Calculated properties

Calculations on an O atom (bonded to 1 In, 1 Ga and 1 Zn; 2.42 Å from the defect) at an O vacancy holding two H (charge 0; as two H on metals; the missing O was bonded to 1 In and 2 Ga; nearest metals Ga at 1.6 Å, In at 2.2 Å, Ga at 2.5 Å, Zn at 2.9 Å and Ga at 3.6 Å) in amorphous InGaZnO4 of low density (5.53 g/cm³) with HSE06 on r²SCAN geometries (remark: such values missed their lab check; a learned potential made the glass) yield a nuclear quadrupole coupling constant C_Q of ¹⁷O of 5.49 MHz.
Calculations on the reaction C5H7O2* + H2 → Hacac + H* at a full inhibitor layer of acetylacetone (enol) (bound by Hacac + OH* → C5H7O2* + H2O; 2.0 per nm²) on amorphous TiO$_{2}$ with 4.1×10¹⁴ OH/cm² (simulation cell cross-section 1.46 nm²) with r²SCAN+rVV10 (remark: one patch of a glass that a learned potential made) yield an interatomic distance across the newly formed H–Ti bond in the relaxed product of 1.72 Å.
With CCSD(T) with measured sublimation enthalpies and rev-vdW-DF2's formation energy of the solid, we obtain for the reaction Rh(Me-amd)(CO)2(g) + 3 SiH2Cl2(g) → RhSi(s) + 2 SiHCl3(g) + CH3NCCH2(g) + HCN(g) + 2 CO(g) + 7/2 H2(g) (Me-amd: N,N'-dimethylacetamidinate) a ΔH(298 K) of reaction of 1.38 eV.
With rev-vdW-DF2, we obtain for MoBr$_{4}$ (C2/m) (remark: open d shells are described poorly without a U) a relative energy of a competing P2/c phase (this structure = 0) of 0.043 eV/atom and a relative energy of a competing P$\bar{3}$1m phase (this structure = 0) of 0.041 eV/atom.
With RPBE on rescaled rev-vdW-DF2 geometries, we obtain for N/Mo(111) (N at 1.9 at./nm², strongest binding site) (remark: the same calculation in rev-vdW-DF2 missed its lab check on pure metals) an E$_{ads}$(N) vs. NH$_{3}$(g) − 3/2 H$_{2}$(g) (exothermic if < 0) of -0.28 eV.
With ωB97X-D3(BJ), we obtain for gaseous PbBr2 (name: lead dibromide) an energy of zero-point vibrations of 0.033 eV.
With PBE0-D3(BJ)//ωB97X-D3(BJ), we obtain for gaseous PtI2 (name: platinum diiodide) (remark: not checked against measurements; probably a little low, as the bonds to iodine come out too short) a vertical electron affinity EA_v of 3.32 eV and a VDE (anion) of 3.50 eV.
Calculations on the reaction O-H* + Ru(chd)(CO)3 → O-Ru(CO)3(chd·H)* (Ru(chd)(CO)3 = tricarbonyl(1,3-cyclohexadiene)ruthenium) at a full inhibitor layer of butylphosphonic acid (bound by BuPO3H2 + OH* → PC4H10O3* + H2O; 3.4 per nm²) on amorphous SiO$_{2}$ with 4.1×10¹⁴ OH/cm² (supercell area 1.45 nm², p$_{gas}$ = 10 Pa) with transition-state theory on ωB97M-V//r²SCAN+rVV10 (remark: not checked against measurements; from a constrained structure, not a true saddle; one patch of a glass that a learned potential made; the final products' energy is unknown; the slab has a lower form; with estimated vibrations) yield a log10 of the net turnover frequency in s⁻¹ at 150 °C, neglecting competing reactions of -55.1, a log10 of the net turnover frequency in s⁻¹ at 250 °C, neglecting competing reactions of -44.9 and a log10 of the net turnover frequency in s⁻¹ at 350 °C, neglecting competing reactions of -37.9.